When a free-standing (-111) film of 6 cation layers cut from monoclinic (P21/c) ZrO2 (bare, doped with 2 Y for Zr and 1 O vacancy per 44 Å² cell, dopants in the second cation layer) is calculated with LDA on r²SCAN+rVV10 geometries (remark: not checked against measurements; includes a move of the O vacancy to the surface), the solution energy E_sol with respect to C-type Y2O3 and monoclinic ZrO2 is 0.037 eV per Y and the dopant-induced shift in the vacuum-level step ΔE_vac (dopant side minus far side) is -0.37 eV.